DFT results

Compound & Case & Method & Remark & q_Bader(Mg) [e] & Q_Bader(ligands, total) [e] & Δz(Mg), outward positive [Å] & Shortest Mg–surface bond length [Å] & Residual coordination number of the Mg atom to the surface \\
\hline
MgCl2(10-14) slab & top Mg atom (originally bonded to 5 Cl) carrying 1 CNCH3, 1.56 nm² surface cell & r²SCAN+rVV10 & - & 1.74 & 0.01 & 0.36 & 2.41 & 5 \\
bare MgO(100) & top Mg atom (originally bonded to 5 O) carrying 2 SCH3 (the surface has 2 H on its O atoms), 1.41 nm² cell & r²SCAN+rVV10 & a state may be metastable & 1.70 & -1.62 & 1.12 & 1.99 & 2 \\